Computed values

DD-r2SCANH predicts that AlSiCN [P3m1] has a computed electronic band gap of 4.70 eV.

DFT-HSE06 gives TiO₂ [Pbcn] a computed minimum vertical gap between the valence and conduction bands of 3.60 eV. In the lab, TiO2 (anatase, I41/amd) shows a smallest direct gap of 3.5 eV.

DFT-PBEsol predicts that TaMo13As [P4/nmm] has a mass per unit volume of 10.74 g/cm3, a formation energy ΔEcp relative to the most competing phases of 42 meV atom⁻¹ and a Fermi-level density of states of 0.53 per eV per atom.

DFT-r2SCAN predicts that LaPt₄Hg(311) surface [F-43m] has a surface energy γ of 1.49 J/m².